Calculated properties

[DFT-r2SCAN] Li4LuSc3Te8 (No. 12): hole conductivity effective mass (directional harmonic mean) = 0.267 m_0
[DFT-r2SCAN] LaBiIn2O6 (No. 187): hole conductivity effective mass (directional harmonic mean) = 1.911 m_0
[GFN1-xTB (tight binding)] Ag5FCl4 (No. 139) (remark: doubtful): hole conductivity effective mass (directional harmonic mean) = 6.710 m_0
[DFT-r2SCAN] CuScTe2 (No. 122) (remark: doubtful): hole conductivity effective mass (directional harmonic mean) = 1.951 m_0
[DFT-PBEsol] PbAuF5 (No. 2) (remark: doubtful): hole conductivity effective mass (directional harmonic mean) = 0.488 m_0
[DFT (LDA)] ordered PtS1.6Se0.4 (No. 164): hole conductivity effective mass (directional harmonic mean) = 0.733 m_0
[DFT-PBEsol] wurtzite ZnO (No. 186), -2.4% biaxial strain in the (10-10) plane: hole conductivity effective mass (directional harmonic mean) = 0.422 m_0, strain energy = 8.512 meV/atom, avg. in-plane stress (+ = tension) = -4.192 GPa [observed: unstrained ZnO (wurtzite, P63mc): hole mass 0.59 m_e]
[DFT-PBEsol] Be2BO3H (No. 167): hole conductivity effective mass (directional harmonic mean) = 1.439 m_0
[DFT (LDA)] CoTeI (P21/m) (remark: doubtful): hole conductivity effective mass (directional harmonic mean) = 1.126 m_0
[MS2] ordered Sn0.8Ge0.2Se (No. 79) (remark: doubtful): hole conductivity effective mass (directional harmonic mean) = 0.188 m_0
[DFT (LDA)] SbPTe2S4 (No. 1), on the lattice of AsPTe2S4: hole conductivity effective mass (directional harmonic mean) = 0.605 m_0
[DFT-PBEsol] Cu2ZnGeS4 (No. 39) (remark: doubtful): hole conductivity effective mass (directional harmonic mean) = 0.633 m_0